Calculated properties

r2SCAN gives Pmc21 MgZnO2 doped with 2.6×10^21 cm^-3 Mo on Mg sites (12.5% substitution) (ordered alloy, periodic array of neutral dopants, at the undoped r2SCAN lattice, site symmetry 1) (remark: not checked against measurements; the host is distorted throughout the cell; another form is close in energy, and other methods may prefer it) a mean nearest-neighbor distance of Mo of 2.017 Å, a shortest nearest-neighbor distance of Mo of 1.897 Å, a longest nearest-neighbor distance of Mo of 2.292 Å, a displacement of Mo from the lattice site of 0.33 Å, a magnetic moment per dopant of 2 μB and a mean nearest-neighbor distance of the replaced atom in the undoped host of 1.964 Å.

r2SCAN gives Zn2SnO4 (P4122) with 12.5% of the Sn sites occupied by Mo (1.5×10²¹ cm⁻³) (periodic array of neutral dopants, at the undoped r2SCAN lattice, site symmetry 2) (remark: not checked against measurements) a mean nearest-neighbor distance of Mo of 2.052 Å, a shortest nearest-neighbor distance of Mo of 1.971 Å, a longest nearest-neighbor distance of Mo of 2.100 Å, a displacement of Mo from the lattice site of 0.02 Å, a magnetic moment per dopant of 2 μB and a mean nearest-neighbor distance of the replaced atom in the undoped host of 2.076 Å.